Computed values

YLaTeSe in R3m, #160 by r²SCAN+rVV10 (remark: metallic, and in good metals electrons carry most of the heat) => κ$_{e}$ at 300 K (Wiedemann–Franz, r2SCAN) 15 W/mK, bulk/shear modulus ratio 1.88, longitudinal acoustic velocity 4.37 km/s, transverse wave speed c$_{T}$ 2.44 km/s, Debye velocity 2.71 km/s, θ$_{Debye}$ 264 K, minimum lattice thermal conductivity 0.55 W/mK